DFT results

Q: What does ωB97M-V//ωB97X-D3(BJ) give for gaseous Pt(CO)(NMe3) (name: carbonyl(trimethylamine)platinum) (remark: not checked against measurements)?
A: The adiabatic ionisation potential (AIP) is 7.34 eV.

Q: What does r2SCAN-D4//ωB97X-D3(BJ) give for gaseous Cu(nacnac)(OH2) (name: aqua(N,N'-dimethyl-2,4-pentanediiminato)copper) (remark: not checked against measurements; a structure keeps a stray imaginary mode)?
A: The adiabatic ionisation potential (AIP) is 5.96 eV.